Computed values

WC predicts that the (110) surface of zinc-blende BP [F-43m] (6.4 Å film) has an electron affinity of 4.96 eV. GGA-PBEsol gives rutile germanium dioxide(001) surface [P4_2/mnm, tetragonal] (slab thickness = 5.8 Å) an electron affinity of 5.93 eV. HSEsol predicts that the (110) surface of CdSiBi2 [I-42d] (11.5 Å film) has an electron affinity of 4.10 eV. PBE0@PBE predicts that cubic gallium nitride(110) surface (slab thickness = 8.0 Å) has an electron affinity of 3.73 eV. When GaN (P63mc) is measured, the electron affinity is 4.11 eV. vdW-DF-cx gives w-indium nitride(11-20) surface (slab thickness = 5.3 Å) an electron affinity of 4.71 eV. Experimentally, InN (P63mc) has an electron affinity of 5.8 eV (approximate value). TPSS predicts that a (100)-oriented surface of thorium oxysulfide (ThOS) [P4/nmm, tetragonal] (slab thickness = 7.9 Å) has an electron affinity of 2.69 eV. DFT-LDA gives a 2D sheet of tungsten ditelluride (WTe2) [R3m, rhombohedral] (3-layer) (remark: doubtful) an electron affinity of 3.96 eV. HSE predicts that the (100) surface of Pb6S5Se [C2/m] (12.8 Å film) has an electron affinity of 3.24 eV. GGA-PBEsol gives a 2D sheet of S5SeZr3 an electron affinity of 5.31 eV. HSE predicts that a sheet of 3R-WS2 [R3m] (5 layers) (remark: doubtful) has an electron affinity of 3.73 eV. optB86b-vdW predicts that a 2D sheet of tetragonal bismuth oxybromide [P4/nmm, tetragonal] (thickness 1 layer) has an electron affinity of 4.94 eV. r²SCAN gives a (001)-oriented surface of magnesium acetylide (MgC2) [I4/mmm, tetragonal] (slab thickness = 14.1 Å) an electron affinity of 4.55 eV. GGA-PBEsol gives a (010)-oriented surface of tantalum pentoxide (Ta2O5) [Pmmn, orthorhombic] (slab thickness = 6.5 Å) an electron affinity of 3.79 eV. Experimentally, Ta2O5 (phase not stated) has an electron affinity of 3.3 eV. GGA-PBEsol predicts that Si on the Sc site (SiSc) in a sheet of ClScTe (14.3% Si-doped, at an in-plane biaxial strain of +1%) (remark: doubtful) has an electron affinity of 4.24 eV. GGA-PBE predicts that CdO2Zn(010) surface [Pmc2_1, orthorhombic] (slab thickness = 12.1 Å) has an electron affinity of 5.03 eV. PBE+D3 predicts that the (11-20) surface of AgAlS2 [P3m1] (15.7 Å film) has an electron affinity of 4.14 eV. HSEsol gives the (111) surface of diamond cubic Si [Fd-3m] (18.8 Å film, hydrogen-capped) an electron affinity of 3.75 eV. r2SCAN+D3(BJ)-ATM gives tetragonal hafnium oxide(100) surface (slab thickness = 3.6 Å) an electron affinity of 1.96 eV. In the lab, HfO2 (phase not stated) shows an electron affinity of 2.5 eV. HSE gives a sheet of Ga2TeSe [P-3m1] (2 layers) an electron affinity of 3.96 eV. r2SCAN+rVV10 gives a 2D sheet of gamma-gallium selenide (4-layer) (remark: doubtful) an electron affinity of 3.91 eV. Experiment gives GaSe (phase not stated) an electron affinity of 3.35 eV. HSE predicts that a (11-20)-oriented surface of IGZO (InGaZnO4) [R3m, rhombohedral] (slab thickness = 6.6 Å) has an electron affinity of 4.05 eV. GGA-PBE gives ilmenite cadmium metastannate(0001) surface [R-3, rhombohedral] (slab thickness = 5.0 Å) an electron affinity of 3.97 eV. PBE+D3(BJ) predicts that a 2D sheet of Mo2Se6W [Cm, monoclinic] (thickness 1 layer) has an electron affinity of 3.65 eV. r²SCAN gives GePtZr(110) surface [F-43m, cubic] (slab thickness = 8.7 Å) an electron affinity of 3.89 eV.